We ran r²SCAN on orthorhombic Ti3TaNb2GeSi2 (space group Amm2) and found that its bulk modulus K is 178 GPa. We ran GGA-PBEsol on hexagonal HfPdNiAl (space group P63mc) and found that its bulk modulus K is 168 GPa. We ran MACE-MPA-0 (machine-learned potential) on cubic Ca2RuAlO6 (space group Fm-3m) (remark: not the ground state) and found that its bulk modulus K is 166 GPa. When TaRhNiZn (space group I-4m2) is calculated with PET-OMat-S (machine-learned potential), the bulk modulus K is 199 GPa. We ran GGA-PBEsol on tetragonal RuNi4Al5 (space group P4/mmm) and found that its bulk modulus K is 180 GPa. When tetragonal CaMnIrGe2 (space group I-4m2) is calculated with r²SCAN, the bulk modulus K is 98 GPa. When TiPt7 (space group I4/mmm) is calculated with GGA-PBEsol, the bulk modulus K is 275 GPa. When tetragonal Ti3FeCoIr (space group I4/mmm) is calculated with PET-OMat-S (machine-learned potential), the bulk modulus K is 178 GPa. We ran GGA-PBEsol on LaYCd6 (space group P4/mmm) and found that its bulk modulus K is 65 GPa. When monoclinic ZrTe2 (space group C2/m) is calculated with MACE-MPA-0 (machine-learned potential), the bulk modulus K is 59 GPa. We ran SevenNet-0 (machine-learned potential) on tetragonal Mg2SeTe (space group P4/mmm) and found that its bulk modulus K is 53 GPa. We ran GGA-PBEsol on tetragonal TiRh8 (space group I4/mmm) and found that its bulk modulus K is 276 GPa. When orthorhombic Ti2TaCo3 (space group Imma) is calculated with PET-OMat-S (machine-learned potential), the bulk modulus K is 180 GPa. When HfTi3Cr2Ir2 (space group I4mm) is calculated with r²SCAN, the bulk modulus K is 205 GPa. We ran PET-OMat-S (machine-learned potential) on monoclinic Au9Sn (space group C2/m) and found that its bulk modulus K is 116 GPa. Experimentally, ZnAl2O4 (gahnite, Fd-3m) has a bulk modulus of 201.7 GPa (powder, isothermal, third-order Birch-Murnaghan, unusually high K' = 7.62). We ran GGA-PBEsol on orthorhombic ZnAl2O4 (space group Cmcm) and found that its bulk modulus K is 217 GPa. When monoclinic Mg2ZnHgSi4As8 (space group Pm) is calculated with GGA-PBEsol, the bulk modulus K is 59 GPa. We ran PET-OMat-S (machine-learned potential) on monoclinic KFeAgF6 (space group C2) and found that its bulk modulus K is 28 GPa. We ran rVV10 on monoclinic BaSrTl4S4 (space group P2/m) and found that its bulk modulus K is 30 GPa. We ran GGA-PBEsol on tetragonal YPd2Sn2 (space group P4/nmm) and found that its bulk modulus K is 106 GPa. We ran SevenNet-l3i5 (machine-learned potential) on Sr3Mg3Sn2O (space group P1) and found that its bulk modulus K is 25 GPa. We ran PET-OMat-S (machine-learned potential) on orthorhombic FeSbTe (space group Pnma) (remark: not the ground state) and found that its bulk modulus K is 31 GPa. We ran GGA-PBEsol on monoclinic Cu3AgZn2Si2S8 (space group C2) and found that its bulk modulus K is 86 GPa. We ran r²SCAN on triclinic Cu4CoSnSiS7 (space group P1) (remark: not the ground state) and found that its bulk modulus K is 82 GPa. We ran r2SCAN+D3(BJ) on Sb2TeSe4 (space group C2/m) and found that its bulk modulus K is 12 GPa. When orthorhombic SrTaNiAs2 (space group F222) is calculated with GGA-PBEsol, the bulk modulus K is 80 GPa. We ran MACE-MPA-0 (machine-learned potential) on tetragonal MnNiCu2 (space group I4/mmm) and found that its bulk modulus K is 149 GPa. When PdCoSb4 (space group P21/c) is calculated with MACE-MPA-0 (machine-learned potential), the bulk modulus K is 88 GPa. We ran SevenNet-l3i5 (machine-learned potential) on tetragonal Ca4InSnGe4 (space group P4/m) and found that its bulk modulus K is 44 GPa. When tetragonal HfNbAg (space group P4/nmm) is calculated with GGA-PBEsol, the bulk modulus K is 145 GPa. We ran GGA-PBEsol on hexagonal MgLu2B6 (space group P6/mmm) and found that its bulk modulus K is 175 GPa. We ran PET-OMat-S (machine-learned potential) on Cs2RbCr3Se6 (space group Cm) and found that its bulk modulus K is 42 GPa.